## gas-phase reaction [InMe2(OtBu)]2 → 2 InMe2(OtBu)
a collision-limit estimate on r²SCAN-D4//PBE0-D3(BJ) results
remark: not checked against measurements
upper-limit estimate of log10(k$_∞$ / s⁻¹) at T = 200 °C: -3.4
upper-limit estimate of log10(k$_∞$ / s⁻¹) at T = 300 °C: 0.7
upper-limit estimate of log10(k$_∞$ / s⁻¹) at T = 400 °C: 3.6

## NH$_2$/NH-terminated β-Si$_3$N$_4$(0001) (6.0 NH$_2$/nm², 6.0 NH/nm²), etch step (*N)2(*NH)SiCl + HCl(g) + H2O(g) → (*N)(*NH)SiCl2 + *NH + H2O(g) (HCl breaking the Si-N back bond (to *N), with H2O as the proton's relay), cell area 1.50 nm²
r²SCAN+rVV10 results
change in supercell dipole along the outward surface normal, from the pre-reaction surface to the post-reaction surface free of gaseous products: -0.32 e Å